Hf₄Si₃As₅(101) surface [Pm] by the study of adsorption in HSE06 (starting from r2SCAN's structures) (remark: on one of two sides that nearly tie) → H adsorption energy (HSE06) -0.66 eV, E_ads of OH (HSE06) -1.91 eV, ΔE_ads(H) − ΔE_ads(OH) (HSE06) 1.25 eV
Ba₇Cu₈PtSi₁₆O₄₈ [P1] by HSE → computed electronic band gap 3.29 eV
Cs₄Hg₂Br₃ [P4/mmm] by r2SCAN+rVV10 → magnetization M 0.00 μB per atom
Co₃Ge [P6₃/mmc] by r²SCAN → density 9.18 g/cm³, E_coh 4.45 eV/atom, D(EF) 0.864 per eV per atom
Pd₂GaSn₃(101̄4) surface [R3̄m] by r²SCAN → work function Φ 4.31 eV
CsIr(SO4)2 [P-1] by HSE → magnetization M 0.00 μB per atom
Zn7PbGe8As16 [P1] by HSE → cell volume per atom 23.6 Å³/atom
Ni2CuAl5 [R-3m] by r²SCAN → magnetization M 0.00 μB per atom